First-principles data

Ga diffusion along the Σ11 (113)[1-10] symmetric tilt grain boundary in fcc Cu was studied in r²SCAN (remark: this method missed its lab check), where its ΔE for moving the solute from its most stable bulk Cu site to the segregation site (negative = downhill) equals -0.11 eV.

Within RPBE, S hopping along the coincidence-site interface of Cu(111) with Si-terminated cubic 3C-SiC(111) (13:9 heterointerface supercell, azimuthal angle 13.9°, misfit strain of -1.4% and -1.4% accommodated in SiC) (remark: the same calculation in r2SCAN missed its lab check; an idealized interface) is found to have a ΔE for moving the solute from its most stable bulk Cu site to the segregation site (negative = downhill) of -1.27 eV.

Within RPBE, N diffusion along the coincidence interface of Cu(111) with N-terminated wurtzite AlN(000-1) (matched at 13:9 surface cells, rotated by 13.9°, AlN strained by -2.2% and -2.2%) (remark: the same calculation in r2SCAN missed its lab check; an idealized interface; the cell's two interfaces act on each other across the thin layer) is found to have a ΔE for moving the solute from its most stable bulk Cu site to the segregation site (negative = downhill) of -0.51 eV.